According to r2SCAN on HSE06 geometries, a complex of a Sn-on-Ga substitution and a missing Ga atom in GaN (charge 0, spin 1, about Cs symmetry, nucleus: Ga with 4 N at 1.88 to 1.97 Å, 3.86 Å from the atom with the most spin) has a nuclear quadrupole coupling constant (NQCC) of gallium-69 of -21.1 MHz and a Voronoi spin population of the atom of -0.002 electrons.